formula & system & functional & remark & result \\
\hline
amorphous InGaZnO4 capped with amorphous SiO2 & O atom (bonded to 1 H at 0.96 Å, 2 Zn at 2.07 to 2.16 Å and 1 In at 2.32 Å; bonded to the added H; 2.7 Å into the amorphous InGaZnO4 from the interface) at an O vacancy with added H (charge +3; 3.0 Å into the amorphous InGaZnO4 from the interface) in a stack & r²SCAN ΔSCF on HSE06 geometries & atoms' shifts narrowly missed their lab check; one small model of the interface; includes a wider rearrangement of the stack; an unsure alignment; atoms move off their sites; the passivant doesn't stay bonded at the defect & ΔBE (O 1s, same atom, with defect minus without) 1.93 eV \\
hydroxyl-covered hexagonal La2O3(0001) bearing 10.0 OH groups per square nanometer & surface O atom (bonded to H and 2 La, and to Si of the adsorbate; donating an H bond to Cl; 0.3 Å above the adsorbate-free surface's top heavy atom; one of 2 alike) beside reacted SiH2Cl2 (split into SiH2 (on O) and 2 × Cl (on La)), surface concentration Γ = 0.83 nm⁻² & PBEsol ΔSCF on r²SCAN+rVV10 geometries & its lab check passed, but had no case like this; one of several forms of this termination; the surface is metastable, as it has a lower form; the substrate's O line converged slowly; other products may be lower; a little less sure, as it converged slowly & O 1s core-level shift with respect to the substrate line 4.12 eV \\